PTlF6 (space group R-3) by HSE06 hybrid DFT (remark: doubtful) → mean electron effective mass 0.72 electron masses
Fe₂PdAlC (space group P4/mmm, no. 123) by PET-OMat-S (machine-learned potential) → bulk modulus 168 GPa
Mg12Zn2In3Ga (space group P-6), +3% biaxial strain in the (10-10) plane by rMS-RPBEl → density of states within about 0.4 eV of the Fermi level 0.396 states/eV per atom
Ag₄SeO₅ (space group I4/m, no. 87), on the lattice of Ag4TeO5 by r2SCAN meta-GGA → mean distance to the nearest neighbour 2.023 Å, mean distance from the Se site to its 6 nearest neighbours 1.863 Å
Ir₈Ge (space group I4/mmm, no. 139) by r2SCAN meta-GGA → density of states within about 0.2 eV of the Fermi level 1.163 states/eV per atom
Ag₃LaZr₂ (space group P4/mmm, no. 123) by r2SCAN meta-GGA → volume 22.4 Å³ per atom
Pt₅Au (space group Cmmm, no. 65) by WC → formation energy 0.05 eV per atom
dimorphite (As₄S₃), +1% biaxial strain in the (001) plane, other dimensions held by HSE06+D3 → calculated band gap 3.01 eV